1. adsorbate-free TiN(100), reaction CoCp(CO)2 → Co(C5H5)(CO)* + CO* (dissociative adsorption), 1.16 nm² cell: r²SCAN+rVV10 (remark: not checked against measurements; its electronic state is in doubt) pre-reaction adsorption energy, negative when bound -1.37 eV
2. bare GaN(10-10), surface N atom (bonded to H and 3 Ga; level with the adsorbate-free surface's top heavy atom) beside the adsorbed product of the step H2 → H* + H* (H2 dissociates at a bond to H), coverage 1.01 per nm²: HSE06 ΔSCF on r²SCAN+rVV10 geometries (remark: its lab check passed, but had no case like this; the product may have lower forms) N 1s binding energy (referenced to the vacuum level of the adsorbate-free surface, calibrated to one measured line) 402.66 eV, EB(N 1s) − EB(substrate N 1s) 0.87 eV
3. clean (1-102)-oriented α-Al2O3 surface, surface Al atom (bonded to 5 O, and to Cl of the adsorbate; level with the adsorbate-free surface's top heavy atom) beside reacted SiMe3Cl (split into C3H9Si (on O) and Cl (on Al)), coverage 0.82 per nm²: PBEsol ΔSCF on r²SCAN+rVV10 geometries (remark: its lab check passed, but had no case like this; its calibration, in a metal, may not carry over; other products may be lower) Al 2p3/2 binding energy (referenced to the vacuum level of the adsorbate-free surface, calibrated to one measured line) 78.89 eV
4. amorphous 4:1:1 indium-gallium-zinc oxide, In atom (bonded to 6 O; to 5 O without the defect; 2.53 Å from the defect) at interstitial H (charge -1; as a hydroxyl; nearest metals In at 2.5 Å, In at 2.7 Å, In at 2.8 Å, In at 3.2 Å and In at 3.3 Å): r2SCAN (remark: not checked against measurements; a learned potential made the glass; metals trap two of the electrons, and in HSE06 such forms are almost never as stable as charge +1; includes a lasting rearrangement of the glass; without the cell's charged background, about 0.2 eV higher per unit of positive charge; with the core hole its sign may differ) initial-state In 1s core-level binding energy shift relative to the In average in the defect-free film 0.07 eV, initial-state In 1s core-level binding energy shift relative to the same atom in the defect-free structure -0.18 eV